Q: What does r2SCAN meta-GGA give for TaNbZn4Tl2 (P4/mmm) (2 + 2 superlattice)?
A: The energy of formation is 0.2 eV/atom.

Task: estimate the BEEF-vdW result for ZrTiIr6 (R-3m) (2 + 2 superlattice) (remark: doubtful: it includes the strain energy of another functional's geometry).
Answer: energy of formation -0.7 eV/atom

Q: What does PET-OMat-S (machine-learned potential) give for TaNbCrMoC2 (P3m1) ((1,1) superlattice)?
A: The energy of formation is -0.3 eV/atom.

Q: What does r2SCAN+D3(BJ) give for Sc4AuCuAgCd (R-3m) (2 + 2 superlattice)?
A: The energy of formation is -0.4 eV/atom.